DFT results

CaLaCuTe2Se in Cmcm
functional: r2SCAN+rVV10
field gradient Vzz (Te): 15.9 ×10²¹ V/m²
field gradient's asymmetry (Te): 0.37
field gradient Vzz (Se): 12.7 ×10²¹ V/m²
field gradient's asymmetry (Se): 0.81

MgPd3Au12 in P4/mmm
functional: DFT (r2SCAN)
field gradient Vzz (Mg): -0.14 ×10²¹ V/m²
field gradient's asymmetry (Mg): 0.00
quadrupole coupling size (Mg): 0.689 MHz
highest NQR line (Mg): 0.207 MHz

Rb3Mg2I2Br5 in I4/mmm
functional: r2SCAN+rVV10
field gradient Vzz (Mg): -0.137 ×10²¹ V/m²
field gradient's asymmetry (Mg): 0.00
quadrupole coupling size (Mg): 0.660 MHz
highest NQR line (Mg): 0.198 MHz
field gradient Vzz (I): 15.8 ×10²¹ V/m²
field gradient's asymmetry (I): 0.00

In2UBr4Cl2 in C2/m
functional: r2SCAN+U
field gradient Vzz (In): -2.66 ×10²¹ V/m²
field gradient's asymmetry (In): 0.66
quadrupole coupling size (In): 49.7 MHz
highest NQR line (In): 7.98 MHz
field gradient Vzz (Br): -7.00 ×10²¹ V/m²
field gradient's asymmetry (Br): 0.29

ErNiGa in Pnma
functional: DFT (r2SCAN)
field gradient Vzz (Ni): 4.21 ×10²¹ V/m²
field gradient's asymmetry (Ni): 0.45
quadrupole coupling size (Ni): 16.5 MHz
highest NQR line (Ni): 8.52 MHz
field gradient Vzz (Ga): 5.92 ×10²¹ V/m²
field gradient's asymmetry (Ga): 0.06

MnPt6In in Fm-3m
functional: DFT (r2SCAN)
field gradient Vzz (Mn): -0.30 ×10²¹ V/m²
field gradient's asymmetry (Mn): 0.00
quadrupole coupling size (Mn): 2.36 MHz
highest NQR line (Mn): 0.708 MHz
field gradient Vzz (In): 0.00 ×10²¹ V/m²

NiCr3P6Te2O24 in P1
functional: r2SCAN+U
field gradient Vzz (Ni): -2.12 ×10²¹ V/m²
field gradient's asymmetry (Ni): 0.52
quadrupole coupling size (Ni): 8.32 MHz
highest NQR line (Ni): 4.34 MHz

Pd7Bi in Fm-3m
functional: DFT (r2SCAN)
field gradient Vzz (Bi): 0.00 ×10²¹ V/m²

YAg7Al5 in Imm2
functional: DFT (r2SCAN)
field gradient Vzz (Y): 1.25 ×10²¹ V/m²
field gradient's asymmetry (Y): 0.21

Na3As in P63cm
functional: DFT (r2SCAN)
field gradient Vzz (As): 2.09 ×10²¹ V/m²
field gradient's asymmetry (As): 0.16
quadrupole coupling size (As): 15.7 MHz
highest NQR line (As): 7.90 MHz

Na4Ag2SbP in Amm2
functional: DFT (r2SCAN)
field gradient Vzz (Ag): -19.6 ×10²¹ V/m²
field gradient's asymmetry (Ag): 0.34
field gradient Vzz (Sb): 7.77 ×10²¹ V/m²
field gradient's asymmetry (Sb): 0.89
quadrupole coupling size (Sb): 102 MHz
highest NQR line (Sb): 27.5 MHz

PtGa2I6Cl2 in C2/m
functional: r2SCAN+rVV10
field gradient Vzz (Ga): 7.49 ×10²¹ V/m²
field gradient's asymmetry (Ga): 0.82
quadrupole coupling size (Ga): 31.0 MHz
highest NQR line (Ga): 17.1 MHz
field gradient Vzz (Cl): 19.4 ×10²¹ V/m²
field gradient's asymmetry (Cl): 0.01